First-principles data

Crystal	Space group	Case	Theory	Result	experiment
MgScAu2	P63/mmc	-	r2SCAN	lattice constant a 4.547 Å; lattice constant c 8.591 Å	-
SiO2	Cmc21	F substituting for O (site 2 of 5), 1 in 16	HSE06	calculated widest gap near the Fermi level 5.418 eV; calculated gap between filled and empty levels 0.959 eV; net spin moment of the cell 1 μB; largest spin moment on one atom 0.079 μB	undoped SiO2 (amorphous, fused silica): band gap 8.9 eV
Zr3V3C	Fd-3m	Si substituting for C, 1 in 4	HISS	density of states within about 0.4 eV of the Fermi level 0.760 states/eV per atom	-
orthorhombic MgCdSe2 (magnesium cadmium selenide)	Pmc2_1	-	HSE06	calculated widest gap near the Fermi level 2.609 eV; calculated gap between filled and empty levels 2.609 eV	-